Calculated properties

crystal	space group	system	theory	result
orthorhombic Cr1 O4 P1 Rb1	Pna2₁	-	r2SCAN meta-GGA	largest spin moment on one atom 3.700 μB
monoclinic Al1 Ga1 Sb2	C2/m	(001) in-plane biaxial strain of +2%, no out-of-plane cell relaxation	PET-OMAD-S (machine-learned potential)	energy relative to the unstrained cell 6.666 meV/atom; mean in-plane stress, positive in tension 2.264 GPa
rhombohedral Cd3 Ga2 O6	R3m	-	DFT (PBE)	volume 13.9 Å³/atom
tetragonal Al2 N4 Sc1 Y1	P4/mmm	same cell size and shape as ScInAl₂N₄	r2SCAN meta-GGA	mean distance to the nearest neighbour 2.106 Å; mean distance from the Y site to its 6 nearest neighbours 2.211 Å
orthorhombic Al2 Hf1 O6 Sr1	Imm2	-	PW91	mean electron effective mass 1.18 m_e
monoclinic B2 Co1 Mn1 Pt2	Cm	-	DFT-LDA	density of states within about 0.2 eV of the Fermi level 0.772 states/eV per atom; spin polarisation near the Fermi level -21.12 %; largest spin moment on one atom 2.568 μB
monoclinic Ge1 O2 Zn1	Cm	same cell size and shape as SnGeO₂	rev-vdW-DF2	mean distance to the nearest neighbour 1.985 Å; mean distance from the Zn site to its 4 nearest neighbours 2.184 Å
hexagonal Fe4 Sb2 Zr3	P-62m	-	DFT (PBEsol)	formation energy -0.40 eV/atom